First-principles data

When Sc2AuTl (space group P4/mmm) is calculated with vdW-DF3-opt1, the E_form is -0.62 eV per atom.